When ε-InSe is calculated with DFT-LDA, the lowest zone-centre optic mode frequency (negative when imaginary) is 25.12 cm^-1.
We ran MACE-MPA-0 (machine-learned potential) on L10 TiAl (uniaxially strained by -2% along [100]) and found that its lowest zone-centre optic mode frequency (negative when imaginary) is 223.7 cm^-1.
We ran PET-MAD-S 1.6 (machine-learned potential) on chalcopyrite AgAlSe2 [I-42d] and found that its lowest zone-centre optic mode frequency (negative when imaginary) is 35.27 cm^-1.
When Li₂MgCd [Fm-3m, No. 225] is calculated with GGA-PBE, the lowest zone-centre optic mode frequency (negative when imaginary) is 129.9 cm^-1.